First-principles data

formula & space group & case & functional & remark & result \\
\hline
an α-In2Se3-type monolayer of Ga2S3 & - & at -4% biaxial strain, in a form with sixfold metals and the middle anion centred (AbCaB), on the polar form's lattice & r²SCAN & not checked against measurements & relative energy (polar phase set to zero) 301.43 meV per 5-atom cell \\
an extra Cl atom in amorphous Ti37Al27C36 & - & mean over cells, without zero-point energy & r²SCAN & not checked against measurements; a site's energy may be too low, if the glass itself settled; a most stable site has a host atom moved to another place, and a lower one may have been missed; for H in metallic glasses such barriers are mostly above the measured ones; a learned potential made the glass & diffusion activation energy 2.43 eV \\
Mo & Im-3m, #229 & suspended (100)-oriented film, 1.42 nm in thickness,, 9-layer slab & r²SCAN & this method missed its lab check on elements' work functions & work function 3.79 eV \\
surface-fluorinated α-Al2O3(0001), 10.2 F nm⁻² & - & reaction Al(OCH3)2* + F* + CH3OH(g) → Al(OCH3)3* + HF(g) at a top Al atom (originally bonded to 3 F and 3 O), rebuilt surface structure, A_cell = 1.37 nm² & HSE06-D3(BJ)//r2SCAN+rVV10 & not checked against measurements; the starting site has a lower form; the surface has many rebuilt forms, and lower ones may exist & reaction energy of the ligand uptake step 0.03 eV \\
cleavage of the FeBr(CO)2–CO bond in gas-phase FeBr(CO)3 & - & - & PBE0-D3(BJ)//ωB97X-D3(BJ) & not checked against measurements; a ground state's spin is unsure & energy required to break the bond at T = 0 K 0.81 eV \\
vacant O site near the boundary between non-crystalline HfO2 and non-crystalline In3GaZn2O8 & - & 2.9 Å into the amorphous In3GaZn2O8 from interface 1, total charge +2, reaction: H in the O vacancy + H on a nearby anion → the vacancy + H2 & HISS & one path at one site in one model; not checked against measurements & forward energy barrier 0.91 eV; reverse energy barrier 0.58 eV; reaction energy 0.33 eV \\
wurtzite ZnO co-doped with Na (8.33% of cation sites) and Al (8.33% of cation sites) & - & cell and ions relaxed to zero stress, one Zn40Na4Al4O48 SQS cell, single ferroelectric domain & GGA-PBEsol & not checked against measurements & elastic constant C11 184 GPa; elastic constant C12 109 GPa; elastic constant C13 97 GPa; elastic constant C33 182 GPa; elastic constant C44 35 GPa \\
hexagonal BN & - & hydrogen–hydrogen defect pair (H_i–H_i), at the measured lattice, charge +1, spin 1/2, about Cs symmetry, nucleus: H with 1 B at 1.34 Å, part of the defect and with the most spin & PBEsol on HSE06 geometries & this charge is never the stable one & ¹H isotropic hyperfine coupling constant 612 MHz; ¹H anisotropic hyperfine constant b (A∥ = a + 2b) 10.3 MHz; local spin population from Voronoi analysis 0.300 electrons \\
ZrO2 with the monoclinic P21/c structure and dual cation substitution by Gd (12.5%) and Nb (12.5%) & - & σ = 0, single SQS configuration, Zr24Gd4Nb4O64 & DFT-LDA & - & one third of the trace of the static dielectric tensor at fixed strain 21.2; lowest principal low-frequency permittivity at constant strain, electronic plus ionic 16.8; intermediate principal static dielectric constant (strain-clamped) 22.2; maximum principal static dielectric constant, strain-clamped 24.5 \\
Ca5Ir & Pnma, #62 & r²SCAN geometry, c < a < b setting & r2SCAN + Boltzmann transport with a constant mean free path & this method missed its lab check & low-field Hall coefficient R0 for H ∥ a at T = 295 K -8.45 ×10⁻¹⁰ m³/C; low-field ordinary Hall constant at 295 K for a field applied along the b direction (positive if hole-like) -5.85 ×10⁻¹⁰ m³/C; low-field ordinary Hall coefficient RH at 295 K for B ∥ c -6.04 ×10⁻¹⁰ m³/C; ordinary RH at 295 K (low-field limit, directional average, negative if electron-like) -6.78 ×10⁻¹⁰ m³/C \\
ZrO2 with the monoclinic P21/c structure and dual cation substitution by Sc (3.12%) and Nb (3.12%) & - & σ = 0, single SQS configuration, Zr30ScNbO64 & HSE06 on r2SCAN+rVV10 geometries & not checked against measurements & calculated band gap Eg (counting any defect levels) 4.58 eV \\
a-Si2N2O (NH2: 1.7 nm⁻², OH: 3.4 nm⁻², NH: 3.4 nm⁻²) & - & reaction N-H* + Si3H8 → N-SiH(SiH3)2* + H2, 1.18 nm² supercell & ωB97M-V//r2SCAN+rVV10 & r2SCAN+rVV10 missed its lab check on barriers; its edge-sharing tetrahedra may be unusually reactive; one patch of a glass that a learned potential made; the slab has a lower form & ETS − EIS, with the adsorbed state as initial state (IS) 1.78 eV; transition-state level, with the zero of energy at the separated reactants 1.09 eV \\
Ti & P6_3/mmc, #194 & Sb replacing Ti at the I2 fault, (0001) plane, & r²SCAN & - & distance between antimony and its closest atom, for Sb on the site nearest the fault plane 2.919 angstrom; distance between Sb and its closest neighboring atom, far from the fault 2.906 angstrom; relaxation volume far from the fault 2.5 Å³ \\
gaseous Mo(SiH3O)(OH)F2 & - & - & r2SCAN-D4//ωB97X-D3(BJ) & the singlet is spin-contaminated, so the true gap may be twice this & singlet–triplet splitting E(S) − E(T) 39.6 kJ mol⁻¹ \\
NH2 on β-Si3N4(0001) with surface coverages of 6.0 OH/nm² and 6.0 NH/nm² & - & adsorbed without dissociation, 0.67/nm² & r2SCAN+rVV10 & not checked against measurements; the surface is metastable, as it has a lower form & energy of adsorption, negative when adsorption is favorable -0.55 eV \\
amorphous In-Ga-O with In:Ga = 1:5 & - & O atom (bonded to 2 In and 1 Ga; 3.59 Å from the defect) at interstitial H (charge -1; as a hydroxyl; nearest metals Ga at 2.5 Å, Ga at 2.5 Å, Ga at 2.7 Å, Ga at 3.0 Å and Ga at 3.1 Å) & r²SCAN & not checked against measurements; a learned potential made the glass; metals trap two of the electrons, and in HSE06 such forms are almost never as stable as charge +1; includes a lasting rearrangement of the glass; without the cell's charged background, about 0.2 eV higher per unit of positive charge; with the core hole its sign may differ & initial-state O 1s core-level binding energy shift relative to the O average in the defect-free film -0.61 eV; ΔEB(O 1s, initial state) with respect to the same site in the defect-free cell 0.09 eV \\
rutile GeO2 & P4_2/mnm, #136 & hydrogen–vacancy defect pair (H_i–Vac_Ge), charge -2, spin 1/2, about Cs symmetry, nucleus: Ge with 6 O at 1.86 to 1.92 Å, 1.92 Å from the atom with the most spin & r2SCAN on HSE06 geometries & the isotropic part lacks core polarization & ⁷³Ge Fermi contact hyperfine interaction 10.6 MHz; ⁷³Ge axial hyperfine parameter b (defined by A∥ = a + 2b) 0.29 MHz \\
NH2 adspecies on the Si-terminated (011) surface of PtSi (cell axes b < a < c) & - & - & rev-vdW-DF2 & - & smallest bond length between N of the adsorbate and Si of the surface 1.71 angstrom; intramolecular N–H bond length of the adsorbed species 1.02 angstrom \\
dissociative electron ionisation of an isolated SbClBr molecule into SbBr⁺, atomic chlorine and 2 outgoing electrons & - & - & PBE0-D3(BJ)//ωB97X-D3(BJ) & not checked against measurements & thermochemical threshold Eth(0 K) 11.47 eV \\
bare tungsten(110) & - & reaction MoCl5 → MoCl4* + Cl* at a full inhibitor layer of 1,3-dimethylimidazol-2-ylidene (bound by IMe → C5H7N2* + ½ H2; 3.4 per nm²), 1.48 nm² supercell & optB88-vdW//r2SCAN+rVV10 & not checked against measurements; an unconfirmed saddle; the inhibitors move aside, over an unknown barrier & transition-state level, with the zero of energy at the separated reactants -2.69 eV; ETS − EIS, with the adsorbed state as initial state (IS) 0.09 eV; shift of the transition-state energy by the inhibitor, inhibited less uninhibited surface, each at its best site 3.31 eV \\
amorphous In-Ga-Zn-O (In:Ga:Zn = 2:2:1) & - & Zn atom (bonded to 4 O; 3.17 Å from the defect) at interstitial H (charge -1; as H on metal; nearest metals Ga at 1.7 Å, Zn at 1.8 Å, Zn at 2.7 Å, Ga at 3.0 Å and Ga at 3.1 Å) & r²SCAN & not checked against measurements; a learned potential made the glass; usually not the lowest form at this charge; without the cell's charged background, about 0.2 eV higher per unit of positive charge; with the core hole its sign may differ & initial-state Zn 1s core-level binding energy shift relative to the Zn average in the defect-free film -0.36 eV; ΔEB(Zn 1s, initial state) with respect to the same site in the defect-free cell 0.10 eV \\
interstitial O at the metastable form of the coincidence interface of Si-terminated NiSi2(111) with O-terminated α-quartz SiO2(0001) & - & solute coverage 1 atom per 0.88 nm², 7:4 coincidence cell, 19.1° rotation, SiO2 strained 2.4% and 2.4% & GGA-PBEsol & the same calculation in r2SCAN missed its lab check; an idealized interface, with no sites tried inside the SiO2; the partner has distorted; the clean interface may be only metastable; the conductor would break within itself first; the fracture surfaces are metastable; the bare oxygen-rich face may have a lower form & solute-induced change in the work of separation per solute atom in the Rice-Wang model, solute on the NiSi2 side after fracture (negative = embrittling) 0.15 eV \\
α-quartz SiO2 & - & oxygen–oxygen defect pair (O_i–O_i), Q = 0, S = 1, ~C1 & DD-PBE0 on HSE06 geometries & - & summed spin population Σρ(O) 2.00 electrons; summed spin population Σρ(Si) 0.00 electrons \\
amorphous Na2Si2O5 & - & reaction Si-O + H2O → Si-OH + H-O of one molecule with one Si-O bond, at one 1.63 Å bond picked as typical, with the attacked Si bonded to 4 O, and the leaving O to 2 Si and 1 Na at angles of 117° and 122° to the bond, at the transition state & r2SCAN+rVV10 & a learned potential made the glass; other bonds change too; the highest of 2 saddles; a higher saddle may lie on the way & Bader charge on Si at the site of attack 3.25 e; leaving O Bader charge -1.52 e; Bader charge on the O atom of the molecule -1.46 e; AIM charge on the hydrogen atom being transferred 0.67 e \\
C substituting for Si at the (011) twin boundary in MnP-type NiSi & - & one solute atom per 0.66 nm² & r²SCAN & not checked against measurements & E_seg at the most stable segregation site, relative to a substitutional site in bulk NiSi (negative if bound) -0.35 eV \\
otherwise clean Si(001)-2×1, with one C atom in the nearest like top site that isn't bonded to the site & - & reaction SiH2Cl* → SiH2* + Cl* (decomposition of an adsorbed fragment; the group's Cl moves to a surface Si atom that is three or more bonds from its site, and its Si atom bonds to a surface Si atom that is two bonds from its site) at the two atoms of one dimer (Si-SiH2Cl and Si-Cl), 2.36 nm² cell & r2SCAN+rVV10 & this method missed its lab check on barriers; a state with two lone dangling bonds may have a lower, spin-polarized form & forward reaction barrier, Ea,fwd 0.61 eV; barrier for the reverse reaction 1.26 eV \\
wurtzite ZnO co-doped with Li (16.7% of cation sites) and B (16.7% of cation sites) & - & σ = 0, single SQS configuration, Zn32Li8B8O48 & r2SCAN+rVV10 & this method missed its lab check & optical dielectric constant normal to the c-axis 3.64; ε∞ (E ∥ c) 3.74 \\
SiCl4 on the clean rutile SnO2(110) surface & - & adsorbed without dissociation, 0.78/nm² & rev-vdW-DF2//r2SCAN+rVV10 & not checked against measurements; depends on the slab's thickness; at best metastable, as a reacted form is lower in r2SCAN+rVV10 & energy of adsorption, negative when adsorption is favorable -0.70 eV \\
bixbyite In2O3 & Ia-3, #206 & substitutional iron impurity at the indium site, In site with O coordination number 6 and average bond distance 2.19 Å, supercell moment 4 μB for charge +1, 5 μB for charge 0 & DD-r2SCAN & the host also self-traps holes; such barriers missed their lab check, and real ones can be far lower & nonradiative hole capture barrier in the Marcus approximation, charge state 0 before capture 0.00 eV \\
aqueous cleavage of the Si-O bond of Si(CH3)2-O in the ring Si(CH3)2O(SiH2O)2 (a cluster model of a low-k organosilicate) by OH⁻ & - & plus 3 explicit H2O, etchant conc. 1 M, proceeding associatively & r2SCAN-D4/SMD//B3LYP-D4 & this method missed its lab check; the change with temperature is unreliable & log10 k (Eyring, per bond, k in s⁻¹, 80 °C, 1 M etchant) 3.0 \\
a-InGaZnO4 (6.9 OH/nm²) & - & reaction HfCl4 → HfCl3* + Cl* at a full inhibitor layer of (dimethylamino)trimethylsilane (bound by SiMe3(NMe2) + H* → SiC3H9* + C2H7N; 3.4 per nm²), A = 1.16 nm², P = 10 Pa & transition-state theory on ωB97M-V//r2SCAN+rVV10 & not checked against measurements; from a constrained structure, not a true saddle; one patch of a glass that a learned potential made; the slab has a lower form; with estimated vibrations & log10 of the forward rate constant from the adsorbed state (s⁻¹) at 250 °C 0.5 \\
CO2 adsorption complex on hydroxylated wz-ZnO(10-10) (3.0 terminal OH/nm², 3.0 bridging OH/nm², 3.0 H2O/nm²) & - & adsorbed without dissociation, 0.75/nm² & rev-vdW-DF2//r2SCAN+rVV10 & not checked against measurements; at best metastable, as a reacted form is lower in r2SCAN+rVV10 & energy of adsorption, negative when adsorption is favorable -0.27 eV \\